First-principles data

SiO* on Ru(10-11) by detailed balance with unit sticking on RPBE//rev-vdW-DF2 (remark: the same calculation in rev-vdW-DF2 missed its lab check on binding energies) → log10 k_des (s⁻¹) at 200 °C -12.1, log10 k_des (s⁻¹) at 300 °C -7.1, log10 k_des (s⁻¹) at 400 °C -3.6
cyclic C(CH2CH3)CH2CH2CH2CH2CH adsorbed on the Mo(110) surface by detailed balance with unit sticking on r2SCAN+rVV10//rev-vdW-DF2 (remark: the same calculation in rev-vdW-DF2 missed its lab check on binding energies) → log10 k_des (s⁻¹) at 200 °C -1.9, log10 k_des (s⁻¹) at 300 °C 1.6, log10 k_des (s⁻¹) at 400 °C 4.1